{"formula": "arsenic(V) sulfide", "sg": "Fdd2", "xc": "DFT-PBEsol", "transverse wave speed cT in a polycrystalline solid [km/s]": 1.512, "Debye temperature ΘD from the average sound velocity [K]": 165.2}
{"formula": "BaSn₃Pd", "sg": "I4mm", "xc": "hybrid DFT (HSE06)", "mean density of states in a window of roughly ±0.2 eV centred on EF [states/eV per atom]": 0.295}
{"formula": "SrMgRh₂N₂", "sg": "P4/mmm", "xc": "PET-OMAD-S (machine-learned potential)", "shear modulus (VRH average) [GPa]": 47.14, "Young's modulus (Voigt–Reuss–Hill average) [GPa]": 124.0, "single-crystal elastic constant C11 [GPa]": 155.7, "single-crystal elastic constant C12 [GPa]": 28.35, "single-crystal elastic constant C13 [GPa]": 54.59, "single-crystal elastic constant C33 [GPa]": 616.4}
{"formula": "Ag₂GeS₂Te", "sg": "Imm2", "xc": "DFT-PBEsol", "volume [Å3/atom]": 24}
{"formula": "KNa₂SbSeS₃", "sg": "Cm", "xc": "DFT (r2SCAN)", "crystallographic density Dx [g/cm³]": 2.947, "average nearest-neighbor distance [Å]": 2.581, "length of lattice vector a [Å]": 8.200, "b lattice parameter [Å]": 9.703, "unit cell dimension c [Å]": 6.752, "conventional unit cell angle β [deg]": 126.7}
{"formula": "HfIr₂Ga", "sg": "I4/mmm", "xc": "hybrid DFT (HSE06)", "remark": "without LO-TO splitting", "highest Γ-point phonon frequency [cm⁻¹]": 201}
{"formula": "zirconium(IV) selenide", "sg": "C2/m", "xc": "DFT (r2SCAN)", "K0 [GPa]": 44}
{"formula": "HfFeIrGa", "sg": "F4̄3m", "xc": "MACE-MPA-0 (machine-learned potential)", "shear modulus (VRH average) [GPa]": 78.33, "Young's modulus (Voigt–Reuss–Hill average) [GPa]": 205.7, "single-crystal elastic constant C11 [GPa]": 249.4, "single-crystal elastic constant C12 [GPa]": 150.7, "single-crystal elastic constant C44 [GPa]": 106.7, "Poisson's ratio (Voigt–Reuss–Hill average)": 0.313}
{"formula": "cadmium gallium oxide", "sg": "Imma", "xc": "hybrid DFT (HSE06)", "highest Gamma-point phonon wavenumber of the calculated cell [cm⁻¹]": 697.0}
{"formula": "MgLu₃O", "sg": "Pm3̄m", "case": "+1% biaxial strain in the (111) plane", "xc": "SCAN+rVV10", "mean density of states in a window of roughly ±0.2 eV centred on EF [states/eV per atom]": 0.489, "energy relative to the unstrained structure [meV atom⁻¹]": 1.569, "average in-plane stress (σxx + σyy)/2 (tensile > 0) [GPa]": 1.670}
{"formula": "HgTlAlSeTe₃", "sg": "P1", "xc": "HSEsol", "remark": "without LO-TO splitting", "highest Γ-point phonon frequency [cm⁻¹]": 351}
{"formula": "LaH₂I", "sg": "P3̄m1", "case": "+3.6% shear strain between [11-20] and [0001]", "xc": "HSE06+BSE", "refractive index n at 589 nm with electron-hole interaction": 2.563}
{"formula": "Ca₃AuAl₃Si₂", "sg": "P6̄2m", "case": "on the lattice of Ca3NiAl3Si2", "xc": "HSEsol+SOC", "mean density of states in a window of roughly ±0.2 eV centred on EF [states/eV per atom]": 0.127}
{"formula": "AgAlSO₅", "sg": "C2/c", "xc": "DFT (r2SCAN)", "directionally averaged hole effective mass (harmonic mean) [m₀]": 4.008}
{"formula": "RuNiCu", "sg": "P3m1", "xc": "DFT (r2SCAN)", "crystallographic density Dx [g/cm³]": 10.27, "average nearest-neighbor distance [Å]": 2.507, "length of lattice vector a [Å]": 2.588, "unit cell dimension c [Å]": 6.223, "Ru-site bond length averaged over the 12 nearest neighbours [Å]": 2.585}
{"formula": "La₆In₂NO", "sg": "Fm3̄m", "xc": "DFT (r2SCAN)", "K0 [GPa]": 69}